Calculated properties

RPBE//rev-vdW-DF2 gives the reaction Ir(MeCp)(cod)* → Ir(cyclo[CCH2CH2CHCHCH2CH2CH])(MeCp)* + H* on Ir(111) precovered with 5.6 CO per nm² (1.61 nm² cell, cod: 1,5-cyclooctadiene) (remark: the reactant is unbound in this method, so this means little) an activation barrier relative to the adsorbed reactant of 1.50 eV. rev-vdW-DF2 predicts that the reaction RuCl* → Ru* + Cl* on Al/Ru-terminated RuAl(110) (remark: this method missed its lab check) has an activation barrier relative to the adsorbed reactant of 0.54 eV. RPBE//rev-vdW-DF2 predicts that the reaction Ni(Me-amd)2* → Ni(CH3NC(CH3)NCH2)(Me-amd)* + H* on Al/Ni-terminated NiAl(110) precovered with 5.5 C2H5 per nm² (1.64 nm² cell, Me-amd: N,N'-dimethylacetamidinate) (remark: the layer rearranges into a lower form than its reference; the barrier may be far too high, as the path may not begin at the reactant's lowest pose; counts from the reactant's rearranged layer; the top may be too high, as its layer is in a higher form than the reactant's; the search may have missed a lower arrangement of the layer; getting through the layer probably has a higher barrier; the reactant is unbound in this method, so this means little) has an activation barrier relative to the adsorbed reactant of 4.85 eV. optB88-vdW//rev-vdW-DF2 predicts that Al–CH3 bond cleavage in Al(acac)(CH3)2* giving Al(acac)(CH3)* + CH3* on Mo(321) (acac: acetylacetonate) (remark: the same calculation in rev-vdW-DF2 missed its lab check) has an activation barrier relative to the adsorbed reactant of 0.17 eV and an E_a,app (from the gas-phase reactant) of -3.30 eV. optB88-vdW//rev-vdW-DF2 gives the reaction Rh(Me-amd)(CO)2* → Rh(Me-amd)(CO)* + CO* on Rh(111) precovered with 6.4 CH3 per nm² (1.57 nm² cell, Me-amd: N,N'-dimethylacetamidinate) (remark: the same calculation in rev-vdW-DF2 missed its lab check on clean surfaces' barriers; the saddle has no imaginary mode on a rigid slab) an activation barrier relative to the adsorbed reactant of 0.05 eV and a ΔΔE_TS (covered − clean, each vs. gas phase) of 0.69 eV. r2SCAN+rVV10//rev-vdW-DF2 predicts that the reaction Ru(EtCp)(dmpd)* → Ru(EtCp)* + dmpd* on Ru(10-15) (dmpd: 2,4-dimethylpentadienyl) (remark: the same calculation in rev-vdW-DF2 missed its lab check) has an activation barrier relative to the adsorbed reactant of 0.23 eV. r2SCAN+rVV10//rev-vdW-DF2 predicts that the reaction SiCl2CH3* → CH3* + SiCl2* on Ni/Si-terminated NiSi(010) (axes b < a < c) (remark: the same calculation in rev-vdW-DF2 missed its lab check) has an activation barrier relative to the adsorbed reactant of 1.05 eV.